* CuAl2 [I4/mcm], Cl migration by the interstitial mechanism, in the fastest direction, along [001], under 1 bar of Cl2, as if the solution stayed dilute and no compound formed: PBEsol + harmonic transition-state theory on rescaled r2SCAN geometries and vibrations (remark: not checked against measurements) log10 of the permeability in atoms/(m s) (100 °C) -9.7, log10 of the permeability in atoms/(m s) (400 °C) 2.5, log10 of the permeability in atoms/(m s) (800 °C) 8.2
* Ni3Al [#221], interstitial O diffusion, under 1 bar of O2, as if the solution stayed dilute and no compound formed: r2SCAN+rVV10 + harmonic transition-state theory on rescaled r2SCAN geometries and vibrations (remark: not checked against measurements; run without spin, though r2SCAN would give the crystal moments; beyond the dilute limit, so only a formal value) log10 of the permeability in atoms/(m s) (100 °C) 12.0, log10 of the permeability in atoms/(m s) (400 °C) 14.6
* Al [Fm-3m], B migration by the interstitial mechanism, under 1 bar each of B2H6 and H2, as if the solution stayed dilute and no compound formed: PBEsol + harmonic transition-state theory on rescaled r2SCAN geometries and vibrations (remark: the same calculation in r2SCAN missed its lab check on diffusivities; beyond the dilute limit, so only a formal value) log10 of the permeability in atoms/(m s) (800 °C) 17.9
* Fe [#229], interstitial N diffusion, ferromagnetic, under 1 bar each of NH3 and H2, as if the solution stayed dilute and no compound formed: RPBE + harmonic transition-state theory (remark: this method missed its lab check on diffusivities; beyond the dilute limit, so only a formal value) log10 of the permeability in atoms/(m s) (800 °C) 16.5
* Zr [#194], interstitial N diffusion, in the fastest direction, nearly isotropic, under 1 bar each of NH3 and H2, as if the solution stayed dilute and no compound formed: r2SCAN + harmonic transition-state theory (remark: this method missed its lab check on diffusivities; beyond the dilute limit, so only a formal value) log10 of the permeability in atoms/(m s) (100 °C) 38.0, log10 of the permeability in atoms/(m s) (400 °C) 31.7, log10 of the permeability in atoms/(m s) (800 °C) 29.1
* RuAl [#221], interstitial O diffusion, under 1 bar each of H2O and H2, as if the solution stayed dilute and no compound formed: RPBE + harmonic transition-state theory on rescaled r2SCAN geometries and vibrations (remark: not checked against measurements) log10 of the permeability in atoms/(m s) (100 °C) -23.8, log10 of the permeability in atoms/(m s) (400 °C) -4.0, log10 of the permeability in atoms/(m s) (800 °C) 5.4
* Mo2C [#60], interstitial H diffusion, no tunneling, in the fastest direction, along [001], under 1 bar of H2, as if the solution stayed dilute and no compound formed: RPBE + harmonic transition-state theory on rescaled r2SCAN geometries and vibrations (remark: not checked against measurements) log10 of the permeability in atoms/(m s) (100 °C) 6.9, log10 of the permeability in atoms/(m s) (400 °C) 12.3, log10 of the permeability in atoms/(m s) (800 °C) 14.8
* Al3Sc [Pm-3m], I migration by the interstitial mechanism, at rest I takes a site of Al and pushes that atom out, under 1 bar of I2, as if the solution stayed dilute and no compound formed: PBEsol + harmonic transition-state theory on rescaled r2SCAN geometries and vibrations (remark: not checked against measurements; the small cell strains the interstitial, raising its energy; the small cell strains the saddle, raising its energy) log10 of the permeability in atoms/(m s) (100 °C) -69.3, log10 of the permeability in atoms/(m s) (400 °C) -30.6, log10 of the permeability in atoms/(m s) (800 °C) -12.6
* NbAl3 [#139], interstitial F diffusion, in the fastest direction, within the (001) plane, under 1 bar each of HF and H2, as if the solution stayed dilute and no compound formed: r2SCAN + harmonic transition-state theory (remark: not checked against measurements; a lower path may have been missed; the barrier differs much at the rougher settings that chose the path) log10 of the permeability in atoms/(m s) (100 °C) -15.9, log10 of the permeability in atoms/(m s) (400 °C) -0.8, log10 of the permeability in atoms/(m s) (800 °C) 6.2
* CoAl [#221], interstitial C diffusion, under 1 bar each of CH4 and H2, as if the solution stayed dilute and no compound formed: RPBE + harmonic transition-state theory on rescaled r2SCAN geometries and vibrations (remark: not checked against measurements; run without spin, though r2SCAN would give the crystal moments) log10 of the permeability in atoms/(m s) (100 °C) -39.6, log10 of the permeability in atoms/(m s) (400 °C) -9.6, log10 of the permeability in atoms/(m s) (800 °C) 4.6
* Ta2N [#162], interstitial Cl diffusion, at rest Cl takes a site of N and pushes that atom out, in the fastest direction, within the (001) plane, under 1 bar each of HCl and H2, as if the solution stayed dilute and no compound formed: r2SCAN+rVV10 + harmonic transition-state theory on rescaled r2SCAN geometries and vibrations (remark: not checked against measurements; the lowest interstitial has a host atom off its site, which may take a high barrier to reach; the small cell strains the saddle, raising its energy; reaching this path from the most stable site may cost more) log10 of the permeability in atoms/(m s) (100 °C) -74.1, log10 of the permeability in atoms/(m s) (400 °C) -33.8, log10 of the permeability in atoms/(m s) (800 °C) -15.1
* Rh [#225], interstitial B diffusion, under 1 bar each of B2H6 and H2, as if the solution stayed dilute and no compound formed: RPBE + harmonic transition-state theory on rescaled r2SCAN geometries and vibrations (remark: the same calculation in r2SCAN missed its lab check on diffusivities; beyond the dilute limit, so only a formal value) log10 of the permeability in atoms/(m s) (100 °C) 4.8, log10 of the permeability in atoms/(m s) (400 °C) 14.8, log10 of the permeability in atoms/(m s) (800 °C) 19.6
* RhAl [#221], interstitial Cl diffusion, under 1 bar each of HCl and H2, as if the solution stayed dilute and no compound formed: RPBE + harmonic transition-state theory on rescaled r2SCAN geometries and vibrations (remark: not checked against measurements; the small cell strains the interstitial, raising its energy; the small cell strains the saddle, raising its energy) log10 of the permeability in atoms/(m s) (100 °C) -92.3, log10 of the permeability in atoms/(m s) (400 °C) -43.4, log10 of the permeability in atoms/(m s) (800 °C) -20.7
* ZrN [#225], interstitial Cl diffusion, at rest Cl takes a site of N and pushes that atom out, under 1 bar each of HCl and H2, as if the solution stayed dilute and no compound formed: PBEsol + harmonic transition-state theory on rescaled r2SCAN geometries and vibrations (remark: not checked against measurements; the small cell strains the interstitial, raising its energy; the small cell strains the saddle, raising its energy) log10 of the permeability in atoms/(m s) (100 °C) -113.9, log10 of the permeability in atoms/(m s) (400 °C) -55.6, log10 of the permeability in atoms/(m s) (800 °C) -28.4
* TiSi2 [#70], interstitial N diffusion, with a the shortest axis and c the longest, in the fastest direction, along [010], under 1 bar of N2, as if the solution stayed dilute and no compound formed: PBEsol + harmonic transition-state theory on rescaled r2SCAN geometries and vibrations (remark: not checked against measurements) log10 of the permeability in atoms/(m s) (100 °C) -0.2, log10 of the permeability in atoms/(m s) (400 °C) 7.9, log10 of the permeability in atoms/(m s) (800 °C) 11.7
* OsAl [Pm-3m], N migration by the interstitial mechanism, under 1 bar each of NH3 and H2, as if the solution stayed dilute and no compound formed: r2SCAN+rVV10 + harmonic transition-state theory on rescaled r2SCAN geometries and vibrations (remark: not checked against measurements) log10 of the permeability in atoms/(m s) (100 °C) -23.2, log10 of the permeability in atoms/(m s) (400 °C) -2.1, log10 of the permeability in atoms/(m s) (800 °C) 8.0